Simulation summary

orthorhombic RhSi (Pnma, no. 62), interstitial helium diffusion, He displaces a lattice Si atom and takes its site en route, slowest direction [100] | r²SCAN + harmonic transition-state theory (remark: not checked against measurements) | common logarithm of the diffusion constant in m² s⁻¹ at 100 °C -21.6 | common logarithm of the diffusion constant in m² s⁻¹ at 400 °C -14.4 | common logarithm of the diffusion constant in m² s⁻¹ at 800 °C -11.2 | apparent activation energy of the diffusion coefficient at 400 °C 1.18 eV | log10 of the diffusion pre-exponential factor D_0 (m²/s) at 400 °C -5.6
Ti2CN (I41/amd), Cl migration by the interstitial mechanism, at rest Cl takes a site of C and pushes that atom out, in the fastest direction, along [001] | PBEsol + harmonic transition-state theory on rescaled r²SCAN geometries and vibrations (remark: not checked against measurements; the lowest interstitial has a host atom off its site, which may take a high barrier to reach; in the undisturbed crystal it would dissolve less, bind to vacancies much more strongly and perhaps move faster; the small cell strains the interstitial, raising its energy; the small cell strains the saddle, raising its energy; a lower path may have been missed; most of the impurity would be trapped at vacancies, so a measured diffusivity would be lower; reaching this path from the most stable site may cost more) | common logarithm of the diffusion constant in m² s⁻¹ at 100 °C -69.7 | common logarithm of the diffusion constant in m² s⁻¹ at 400 °C -41.9 | common logarithm of the diffusion constant in m² s⁻¹ at 800 °C -29.0 | apparent activation energy of the diffusion coefficient at 400 °C 4.63 eV | log10 of the diffusion pre-exponential factor D_0 (m²/s) at 400 °C -7.2